We ran rev-vdW-DF2 on a CH₃ adsorbate on Al-terminated RuAl(100) bearing 22.3 Ru atoms nm⁻² (slab area 1.07 × 10⁻¹⁴ cm² per cell) (remark: the surface itself rearranges; the layer rearranges into a lower form than its reference; the layer is metastable) and found that its nearest surface Ru distance from adsorbate C is 2.10 Å, its nearest surface Ru distance from adsorbate H is 1.94 Å and its d_max(C-H) within the adsorbate is 1.17 Å.